Computed values

We ran DFT (PBEsol) on the (10-10) surface of Mg3SSe2 (P-3m1) (9.8 Å film) and found that its ionisation energy is 4.28 eV.